Calculated properties

formula, space group, case, method, remark, ΔHf [eV/atom]
trigonal Ba2Cu2BiAs, "P-3m1, No. 164", "superlattice, 2/2 stacking", rev-vdW-DF2, doubtful: it includes the strain energy of another functional's geometry, -0.7